{"compound": "the gas-phase dissociative ionization e⁻ + InMe2(nPr) → InMe(nPr) + CH3⁺ + 2 e⁻", "method": "B2GP-PLYP-D3(BJ)//ωB97X-D3(BJ)", "remark": "not checked against measurements", "thermochemical onset at 0 K [eV]": 12.40}